r2SCAN+U run on F₁₀Mn₃Rb₄ (I4/mmm) finished: E_f = -3.03 eV/atom
r2SCAN+U run on Co₃Fe₈O₁₆Zn (P-4m2) finished: incompressibility = 184 GPa